First-principles data

| Crystal | Case | Method | Metastable transition level ε(3+/2+) measured from the VBM [eV] |
|---|---|---|---|
| argutite (GeO$_{2}$) | oxygen divacancy (VO–VO) | r²SCAN | -0.34 |